Calculated properties

LAK + Landauer transport gives the asymmetric 50.1° grain boundary (2 -3 0)/(-2 8 -7) (Σ39) in bcc W (remark: the same calculation in r2SCAN missed its lab check) a resistance-area product of 1.97 fΩ m², a mean electron reflection probability for incidence from the (2 -3 0) grain of 59.0 %, a mean electron reflection probability for incidence from the (-2 8 -7) grain of 58.4 % and a G/A (Landauer) of 0.2974 ×10¹⁵ S/m².
r2SCAN + Landauer transport predicts that the Σ49 (9-14)[11-2] symmetric tilt grain boundary in fcc Ir (remark: this method missed its lab check) has a resistance-area product of 0.626 fΩ m², a R̄ of 56.1 % and a G/A (Landauer) of 0.8961 ×10¹⁵ S/m².
LAK + Landauer transport predicts that the (31-43) twin boundary in hcp Re (remark: the same calculation in r2SCAN missed its lab check) has a resistance-area product of 1.46 fΩ m², a R̄ of 61.8 % and a G/A (Landauer) of 0.4219 ×10¹⁵ S/m².
PBEsol + Landauer transport gives the bcc Mo(110) / D022 Al3Nb(112) junction (bottom-up layer order, 12:3 surface-cell ratio, up to 0.7% applied strain, close-packed rows parallel) (remark: the same calculation in r2SCAN missed its lab check on sharp joins of pure metals; an idealized interface; sensitive to the cell, as the crystal has few channels) a resistance-area product of 8.25 fΩ m², a mean reflection coefficient for electrons arriving from the bottom Mo layer of 93.8 %, an averaged electron reflection probability from the overlying Al3Nb side of 31.0 % and a G/A (Landauer) of 0.07562 ×10¹⁵ S/m².
r2SCAN + Landauer transport predicts that 7.9 C atoms/nm² at the interface between CsCl-type IrAl(110) and CsCl-type IrAl(110) (stacking from bottom to top, close-packed rows parallel) (remark: this method missed its lab check on sharp joins of pure metals; an idealized interface; a lower structure may exist) has a resistance-area product of 6.00 fΩ m², a R̄ of 64.9 % and a G/A (Landauer) of 0.1082 ×10¹⁵ S/m².
PBEsol + Landauer transport gives an hcp Ru(0001) – CrB-type HfAl(001) heterointerface (bottom-up layer order, 8:3 surface-cell ratio, up to 2% applied strain, close-packed rows parallel) (remark: the same calculation in r2SCAN missed its lab check on sharp joins of pure metals; an idealized interface) a resistance-area product of 2.66 fΩ m², a mean reflection coefficient for electrons arriving from the bottom Ru layer of 85.6 %, an averaged electron reflection probability from the overlying HfAl side of 41.5 % and a G/A (Landauer) of 0.2389 ×10¹⁵ S/m².
PBEsol + Landauer transport predicts that the Σ19 (116)[1-10] symmetric tilt grain boundary in rock-salt TiN (remark: the same calculation in r2SCAN missed its lab check on pure metals' clean boundaries) has a resistance-area product of 2.08 fΩ m², a R̄ of 70.8 % and a G/A (Landauer) of 0.3402 ×10¹⁵ S/m².
LAK + Landauer transport gives the asymmetric 44.4° grain boundary (1 -11 5)/(-1 -1 1) (Σ21) in bcc Mo (remark: the same calculation in r2SCAN missed its lab check; a form of nearly equal energy has another resistance) a resistance-area product of 0.854 fΩ m², a mean electron reflection probability for incidence from the (1 -11 5) grain of 50.0 %, a mean electron reflection probability for incidence from the (-1 -1 1) grain of 49.7 % and a G/A (Landauer) of 0.5839 ×10¹⁵ S/m².